First-principles data

We ran r2SCAN meta-GGA on a (11-22) slab of hexagonal Sr-Ac-Al compound SrAcAl [P6<sub>3</sub>/mmc] and found that its surface energy is 0.77 J/m2.
We ran r2SCAN meta-GGA on Ni3Ge4 [C2/m] and found that its volume is 14.0 Å³/atom.
When orthorhombic Mn-Fe compound MnFe<sub>8</sub> [Fmmm] is calculated with r2SCAN meta-GGA, the bulk modulus is 130 GPa.
We ran r2SCAN meta-GGA on trigonal gadolinium zirconium nitride (Gd<sub>2</sub>ZrN<sub>3</sub>) [P-3m1] and found that its bulk modulus is 192 GPa.
We ran r²SCAN+rVV10 on TiTe4 [P4/mcc] and found that its shear modulus is 23 GPa and its Young's modulus is 57 GPa.
We ran r2SCAN meta-GGA on a (001) slab of orthorhombic hafnium zirconium nitride (HfZr<sub>2</sub>N<sub>4</sub>) [Cmcm] (remark: may be polar) and found that its surface energy is 1.69 J/m2.
When palmierite-type Ba<sub>3</sub>V<sub>2</sub>O<sub>8</sub> is calculated with DD-r²SCANH with spin-orbit coupling, the theoretical band gap is 6.64 eV. Experiment gives it an optical gap of 4.0 eV (rhombohedral, fundamental absorption boundary, optical absorption).
We ran r2SCAN meta-GGA on hexagonal Al<sub>4</sub>GeC<sub>4</sub> [P6<sub>3</sub>mc] and found that its energy of the cheapest swap of two unlike atoms is 0.19 eV.
We ran r2SCAN meta-GGA on Al4Fe8Tb [I4/mmm] and found that its volume is 14.0 Å³/atom.
When the (112) surface of Mo2Si [I4/mcm] is calculated with r2SCAN meta-GGA, the surface energy is 2.48 J/m2.
When hexagonal Ti-Sn compound Ti<sub>6</sub>Sn<sub>5</sub> [P6<sub>3</sub>/mmc] is calculated with r2SCAN meta-GGA (remark: the magnetic order is undecided), the magnetic moment is 0.00 μB/atom.
We ran derived from HSE06, and from the study of self-trapping (r²SCAN+rVV10, with the carrier's self-interaction removed), with any spin-orbit correction on NaCl-type BaO and found that its theoretical band gap, with any spin-orbit shift, less the depth of the self-trapped hole's level is 2.08 eV.
We ran B3LYP on MgCd15Se16 [Im-3m] and found that its volume is 24.1 Å³/atom.
We ran r2SCAN meta-GGA on a (10-10) slab of hexagonal Zr-Fe-Al compound Zr<sub>6</sub>FeAl<sub>2</sub> [P-62m] and found that its surface energy is 1.76 J/m2.
We ran HSEsol on Ga7Al8SiSb16 [P1] and found that its formation energy is -0.19 eV/atom.
When Ba4TiRu3O12 [R-3m] is calculated with r2SCAN meta-GGA, the largest atomic moment is 1.08 μB, the magnetisation is 0.00 T and the lead of parallel spins over the best other order is -26 meV per magnetic atom.